Calculated properties

We ran optB88-vdW//rev-vdW-DF2 on Si₃H₈* → SiH₃SiH₂* + SiH₃* over NiSi(111) terminated by Ni and Si, CO precoverage 8.6 nm⁻² (1.16 nm² cell) (remark: the same calculation in rev-vdW-DF2 missed its lab check on clean surfaces' barriers; the surface itself rearranges; the barrier may be too high, as the path starts above the reactants' lowest state; the layer rearranges into a higher form than its reference, and a lower one may exist) and found that its activation barrier from the adsorbed reactant is 3.45 eV.
We ran r2SCAN+rVV10//rev-vdW-DF2 on the reaction Al(CH3CH(CH2)CH3)2(acac)* → Al(CH3CH(CH2)CH3)2* + acac* on Al/Cu-terminated η2-CuAl(001) (axes b < c < a) (acac: acetylacetonate) (remark: the same calculation in rev-vdW-DF2 missed its lab check; only an estimate, as no saddle converged) and found that its activation barrier from the adsorbed reactant is 1.59 eV and its energy of the transition state relative to the gas-phase reactant is -0.99 eV.
When the reaction Zr(CH3CH(CH2)CH3)Cp2Cl* → Zr(CH3C(CH2)CH3)Cp2Cl* + H* on Al-terminated D023-ZrAl3(110) is calculated with RPBE//rev-vdW-DF2, the activation barrier from the adsorbed reactant is 1.23 eV.
When the reaction Cu(P(CH3)3)(Cp)* → Cu(P(CH3)3)* + (Cp)* on Al-terminated θ-CuAl2(001) precovered with 15.9 Al per nm² (1.83 nm² cell) is calculated with optB88-vdW//rev-vdW-DF2 (remark: the same calculation in rev-vdW-DF2 missed its lab check on clean surfaces' barriers; an adsorbed state may be short-lived; the saddle has no imaginary mode on a rigid slab; the saddle is mainly another motion than the bond's breaking), the activation barrier from the adsorbed reactant is 0.20 eV.